Computed values

DFT (PBEsol) run on Cd2Zn2S3Se (space group Amm2, no. 38), I(S) defect (site 2 of 2), 1/12 substitution finished: substitution energy = 1.55 eV
PET-OMat-S (machine-learned potential) run on Zn5SSe2Te2 (space group I-4m2, no. 119), Al(Zn) defect (next to 4 Te), 1/15 substitution finished: substitution energy = 0.61 eV
r2SCAN meta-GGA run on Ba2NH (space group P-3m1, no. 164), C(N) defect, 1/9 substitution finished: substitution energy = 3.69 eV
HSE06+D3(BJ) run on HfPt3Se5Te3 (space group P3m1), S substituting for Te (site 2 of 3), 1 in 9 (remark: doubtful: it includes the strain energy of another functional's geometry) finished: substitution energy = -1.24 eV
r2SCAN+D3(BJ) run on GaAl3B2P6 (space group C2, no. 5), Te(P) defect (next to 2 Al and 2 B), 1/18 substitution (remark: doubtful) finished: substitution energy = 1.70 eV
mBEEF run on InGa3P2As2 (space group Amm2, no. 38), Sn(As) defect, 1/8 substitution (remark: doubtful: it includes the strain energy of another functional's geometry) finished: substitution energy = 1.94 eV
vdW-DF2 run on Ga4N3P (space group Pm, no. 6), As(N) defect (site 3 of 3), 1/12 substitution (remark: doubtful: it includes the strain energy of another functional's geometry) finished: substitution energy = 1.00 eV
PET-OMAD-S (machine-learned potential) run on Si11C (space group P3m1), B substituting for C, 1 in 4 finished: substitution energy = -0.98 eV
SevenNet-0 (machine-learned potential) run on gamma-TiAl (space group P4/mmm, no. 123), Ga(Al) defect, 1/16 substitution finished: substitution energy = -0.14 eV
r2SCAN meta-GGA run on stannite-type Cu2HgSnSe4, Mo(Cu) defect, 1/8 substitution finished: substitution energy = 2.21 eV
MS1 run on Li3Tl (space group Fm-3m, no. 225), Ge(Tl) defect, 1/8 substitution (remark: doubtful: it includes the strain energy of another functional's geometry) finished: substitution energy = -0.04 eV
PET-OMat-S (machine-learned potential) run on ordered In0.625Al0.375Sb (space group Amm2, no. 38), Se(Sb) defect (site 4 of 6), 1/16 substitution finished: substitution energy = -0.63 eV
HSE06 hybrid DFT run on In3Ga2AlN6 (space group P2, no. 3), P(N) defect (next to 2 Ga and 2 In), 1/12 substitution (remark: doubtful: it includes the strain energy of another functional's geometry) finished: substitution energy = 1.38 eV
SG4 run on Cu2CdSnSSe3 (space group Cm, no. 8), Te(Se) defect (site 2 of 2), 1/12 substitution (remark: doubtful: it includes the strain energy of another functional's geometry) finished: substitution energy = 0.50 eV
r2SCAN meta-GGA run on Mg6CdZnO8 (space group Cmmm, no. 65), Ca(Mg) defect (site 2 of 2), 1/12 substitution (remark: doubtful) finished: substitution energy = 0.26 eV
DFT-LDA run on SrPd4In (space group F-43m), Co substituting for Pd, 1 in 16 (remark: doubtful: it includes the strain energy of another functional's geometry) finished: substitution energy = 1.39 eV
PET-OMAD-S (machine-learned potential) run on NbRu3Al2 (space group P4/mmm, no. 123), Ga(Al) defect, 1/8 substitution finished: substitution energy = 0.60 eV
r2SCAN+SOC run on Ba2SrIn2As4 (space group P-1, no. 2), Sb(As) defect (3-fold site), 1/16 substitution (remark: doubtful: it includes the strain energy of another functional's geometry) finished: substitution energy = 0.34 eV
DFT (PBEsol) run on chalcopyrite CuGaTe2 (space group I-42d, no. 122), Mo(Ga) defect, 1/10 substitution finished: substitution energy = 2.65 eV
HSE06 hybrid DFT run on Pt3Pd5 (space group R-3m, no. 166), Ni(Pd) defect (site 3 of 3), 1/20 substitution (remark: doubtful: it includes the strain energy of another functional's geometry) finished: substitution energy = -2.62 eV
r2SCAN meta-GGA run on spinel Mg2VO4, Ag(V) defect, 1/4 substitution (remark: doubtful) finished: substitution energy = 7.11 eV
DFT (PBEsol) run on D022 NbPd3 (space group I4/mmm), V substituting for Pd (site 2 of 2), 1 in 27 finished: substitution energy = 1.38 eV
r2SCAN meta-GGA run on GaAl5 (space group P-3m1), Pb substituting for Ga, 1 in 4 finished: substitution energy = 1.48 eV
TM run on HfZr4C5 (space group C2/m), W substituting for Zr (site 1 of 2), 1 in 12 (remark: doubtful: it includes the strain energy of another functional's geometry) finished: substitution energy = 1.72 eV
SevenNet-l3i5 (machine-learned potential) run on TaWSSe3 (space group Cm, no. 8), Sb(Se) defect (site 1 of 6), 1/12 substitution (remark: doubtful: it includes the strain energy of another functional's geometry) finished: substitution energy = 1.21 eV
r2SCAN meta-GGA run on ε-TiO, Ag(Ti) defect (3-fold site), 1/18 substitution finished: substitution energy = 5.09 eV
r2SCAN+rVV10 run on Li2MgMnF6 (space group R3, no. 146), Cd(Li) defect (site 1 of 2), 1/8 substitution finished: substitution energy = 5.13 eV
DFT-LDA run on Sc5Co2Ag (space group Fmmm, no. 69), Cd(Ag) defect, 1/4 substitution (remark: doubtful: it includes the strain energy of another functional's geometry) finished: substitution energy = 0.14 eV
DFT (PBEsol) run on Cs2Ba3Cu2Sb2S10 (space group P-1, no. 2), Ge(Sb) defect, 1/4 substitution finished: substitution energy = 0.40 eV
HSE06 hybrid DFT run on half-Heusler LuPtSb (space group F-43m), Pb substituting for Sb, 1 in 8 (remark: doubtful: it includes the strain energy of another functional's geometry) finished: substitution energy = 1.12 eV
r2SCAN meta-GGA run on hexagonal WC (space group P-6m2, no. 187), Lu(W) defect, 1/18 substitution finished: substitution energy = 2.87 eV
r2SCAN+D3(BJ)-ATM run on Sc3SnO (space group Pm-3m), H substituting for O, 1 in 8 finished: substitution energy = 4.89 eV